DFT results

Q: What does AM05 give for V2AlZn5 (No. 21) (remark: doubtful: it includes the strain energy of another functional's geometry)?
A: The ΔE_mix vs. I4/mmm VAl3 and I4/mmm VZn3 is 28.32 meV per atom.